PET-OMAD-S (machine-learned potential) gives LiVTe2 (P6_3/mmc, No. 194) (+1% biaxial strain in the (0001) plane) (remark: without LO-TO splitting) a maximum zone-center phonon frequency (no LO-TO splitting) of 306 cm⁻¹. r²SCAN predicts that ordered Sn0.25Si0.125Ge0.625 (Cm, No. 8) (+3% biaxial strain in the (001) plane) (remark: without LO-TO splitting) has a maximum zone-center phonon frequency (no LO-TO splitting) of 359 cm⁻¹. BEEF-vdW gives Y2Si2Se7 (C2/m, No. 12) (remark: without LO-TO splitting) a maximum zone-center phonon frequency (no LO-TO splitting) of 405 cm⁻¹. r²SCAN gives PbZn3S2Se2 (Pm, No. 6) (on the lattice of HgZn3S2Se2) (remark: without LO-TO splitting) a maximum zone-center phonon frequency (no LO-TO splitting) of 355 cm⁻¹. LDA gives CaNi2AgZn2 (P-3m1, No. 164) (remark: without LO-TO splitting) a maximum zone-center phonon frequency (no LO-TO splitting) of 240 cm⁻¹. r²SCAN gives MgCd3SeTe2S (Pm, No. 6) (remark: without LO-TO splitting) a maximum zone-center phonon frequency (no LO-TO splitting) of 332 cm⁻¹. rVV10 gives Hf2ZrS4Te2 (P3m1, No. 156) (remark: without LO-TO splitting) a maximum zone-center phonon frequency (no LO-TO splitting) of 300 cm⁻¹. HSE predicts that CaScZn4 (Pmmm, No. 47) (+2% biaxial strain in the (001) plane, other dimensions held) (remark: without LO-TO splitting) has a maximum zone-center phonon frequency (no LO-TO splitting) of 208 cm⁻¹. HSE12s predicts that Ni2PdIn (P4/mmm, No. 123) (remark: doubtful; without LO-TO splitting) has a maximum zone-center phonon frequency (no LO-TO splitting) of 195 cm⁻¹. GGA-PBEsol gives LuZn3InO6 (R3m, No. 160) (remark: without LO-TO splitting) a maximum zone-center phonon frequency (no LO-TO splitting) of 710 cm⁻¹. r²SCAN predicts that CoNiGeSi3 (R3m) (+1.6% uniaxial strain along [0001], other dimensions held) (remark: without LO-TO splitting) has a maximum zone-center phonon frequency (no LO-TO splitting) of 365 cm⁻¹. GGA-PBEsol gives TiZr2N (Immm) (on the lattice of HfZr2N) (remark: without LO-TO splitting) a maximum zone-center phonon frequency (no LO-TO splitting) of 565 cm⁻¹. r²SCAN predicts that K4Cu4SeS3 (Imm2, No. 44) (remark: without LO-TO splitting) has a maximum zone-center phonon frequency (no LO-TO splitting) of 313 cm⁻¹. MACE-MPA-0 (machine-learned potential) predicts that CaTl2SnSe4 (I-42m, No. 121) (remark: without LO-TO splitting) has a maximum zone-center phonon frequency (no LO-TO splitting) of 210 cm⁻¹. r²SCAN gives Ru2NiAl3 (Cmmm, No. 65) (remark: without LO-TO splitting) a maximum zone-center phonon frequency (no LO-TO splitting) of 406 cm⁻¹. r²SCAN predicts that KNaCdSe2 (I-4m2, No. 119) (on the lattice of KNaCdTe2) (remark: without LO-TO splitting) has a maximum zone-center phonon frequency (no LO-TO splitting) of 221 cm⁻¹. HSE gives Y4AsBiSb2 (Cmmm, No. 65) (-1.2% biaxial strain in the (001) plane) (remark: without LO-TO splitting) a maximum zone-center phonon frequency (no LO-TO splitting) of 197 cm⁻¹. PET-OMAD-S (machine-learned potential) predicts that Si2CSn (Fmm2) (remark: without LO-TO splitting) has a maximum zone-center phonon frequency (no LO-TO splitting) of 681 cm⁻¹. PET-MAD-S 1.6 (machine-learned potential) gives WNbSi (Pmmn, No. 59) (remark: doubtful: it relaxed to a cell whose proportions differ from the given one's by over 8%; without LO-TO splitting) a maximum zone-center phonon frequency (no LO-TO splitting) of 404 cm⁻¹. GGA-PBEsol gives CaZn2P (Cm, No. 8) (remark: without LO-TO splitting) a maximum zone-center phonon frequency (no LO-TO splitting) of 314 cm⁻¹. GGA-PBEsol gives Ge4SSeTe2 (R3m, No. 160) (at 1.5 GPa) (remark: without LO-TO splitting) a maximum zone-center phonon frequency (no LO-TO splitting) of 227 cm⁻¹. r²SCAN gives NiAs-type IrSn (P63/mmc) (+1% biaxial strain in the (11-20) plane) (remark: without LO-TO splitting) a maximum zone-center phonon frequency (no LO-TO splitting) of 170 cm⁻¹. r²SCAN predicts that CoPt3 (Pm-3m) (-1.5% biaxial strain in the (001) plane) (remark: without LO-TO splitting) has a maximum zone-center phonon frequency (no LO-TO splitting) of 208 cm⁻¹. GGA-PBEsol gives Zn6ZrO8 (Fm-3m, No. 225) (remark: without LO-TO splitting) a maximum zone-center phonon frequency (no LO-TO splitting) of 622 cm⁻¹.